Simulation summary

crystal; symmetry; functional; remark; calculated bandgap [eV]; measured
hexagonal GST; -; HSE06 hybrid DFT; without spin-orbit coupling; 0.31; optical gap = 0.5 eV (hexagonal)
rubidium rhodizonate; No. 12; HSE06 hybrid DFT; -; 1.55; -
Cu₃In₂GaSe₆; No. 5; HSE06 hybrid DFT; -; 0.95; -
SrGeSe₂; No. 26; HSE06+D3; -; 1.10; -
ordered In₀.₂₅Al₀.₇₅P; No. 215; HSE06 hybrid DFT; -; 2.41; -
Sr₃Lu₄O₉; No. 155; r2SCAN meta-GGA; -; 3.52; -
InSe₂; No. 12; HSE06 with spin-orbit coupling; -; 0.87; -
MgAu₁₄In; No. 38; r2SCAN meta-GGA; -; 0.00; -
Lu₂UO₆; No. 13; HSE06 hybrid DFT; -; 2.89; -
Ba₂PtO₃; No. 71; HSE06 hybrid DFT; -; 1.69; -
CuCd₂InS₄; No. 8; HSE06 hybrid DFT; -; 1.11; -
BaCaZnP₂; No. 36; HSE06 hybrid DFT; -; 1.19; -
Ba₄Sn₃O₁₀; No. 64; evGW0; -; 5.46; -
Cu16Cd7Sn8WTe16S16; Cm; r2SCAN+rVV10; -; 0.00; -
cubic perovskite KPaO₃; -; DD-r2SCANH with spin-orbit coupling; -; 5.29; -
Bi₂₄PtSb₇S₄₈; No. 1; r2SCAN+rVV10; -; 0.80; -